DFT results

| crystal | symmetry | case | method | remark | result |
|---|---|---|---|---|---|
| rhodium monosilicide | Pnma | off-stoichiometric, +0.2 at.% Si | PBEsol + dilute-defect thermodynamics | the same calculation in r2SCAN missed its lab check on diffusion in compounds; a lower path may exist | effective activation energy of Rh vacancy diffusion along the c axis at 300 °C (formation + migration) 4.03 eV; effective activation energy for diffusion along c via the Rh antisite-vacancy pair at 300 °C (formation + migration) 10.86 eV; effective activation energy for diffusion along c via the Si antisite-vacancy pair at 300 °C (formation + migration) 3.08 eV; Q_eff for c-axis diffusion via divacancies at 300 °C, E_f + Em 5.66 eV; effective diffusion activation energy, interstitial Rh, c direction, 300 °C, including formation and migration contributions 6.63 eV |
| vanadium substitutional V_Hf in free-standing ML 1T-HfSe₂ | - | - | r2SCAN+rVV10 + SOC | such values missed their lab check | E(−1/−2) - E_VBM 0.86 eV; E_CBM - E(−1/−2) -0.08 eV; position of the -1/-2 defect transition level relative to E_vac -4.85 eV |
| MoO₂(C₂H₅)I* dissociation to MoO₂(C₂H₄)I* + H* at the (110) surface of molybdenum | - | - | optB88-vdW//rev-vdW-DF2 | the same calculation in rev-vdW-DF2 missed its lab check | intrinsic activation energy of the surface step, from the adsorbed reactant 0.70 eV |
| calcium nickel germanide Ca₄Ni₄Ge₃ | Cmcm | structure optimized with r2SCAN, axes chosen so that c > b > a | LAK | - | Fermi velocity averaged over the Fermi surface 5.20 ×10⁵ m/s |
| pristine iridium (111) substrate | - | C atom (bonded to 3 H and Al) of intact adsorbed AlMe2(OiPr), θ = 0.98 nm⁻² | PBEsol ΔSCF on r2SCAN+rVV10 geometries | its lab check passed, but had no case like this; partly dissociated, with a bond stretched by over 18% | C 1s core-level binding energy (CLBE, Fermi-level reference, aligned to one measured peak) 283.18 eV |
| scandium-doped wurtzite GaN (33.3% of cation sites) | - | (0001) growth plane, -2% biaxial strain, one quasi-random Ga₃₂Sc₁₆N₄₈ simulation cell, free of domain walls | DFT-LDA | the same calculation in r2SCAN+rVV10 missed its lab check | effective thin-film piezoelectric coefficient d33,f (substrate-clamped, along the surface normal) 3.98 pm/V |
| clean (0001) surface of ruthenium | - | tricarbonyl(trimethylenemethane)ruthenium adsorbed on a full inhibitor layer of isopropanol (bound by iPrOH → C3H7O* + ½ H2; 3.8 per nm²), in-plane cell area 1.57 nm² | r2SCAN+rVV10 | it binds more strongly between the inhibitors | nearest-neighbour distance from the molecule's O to inhibitor H 2.60 Å; h(Ru) of the precursor above the uppermost heavy atom of the unperturbed layer 2.8 Å; q_Bader of the adsorbed molecule -0.03 e |
| TiSi2 | Fddd | Ti-Si divacancy, with a the shortest axis and c the longest | PBEsol + transition-state theory with r2SCAN vibrations | the same calculation in r2SCAN missed its lab check on diffusion in compounds; a lower path may exist | base-10 logarithm of the c-axis defect diffusivity in cm²/s at 300 °C -14.9 |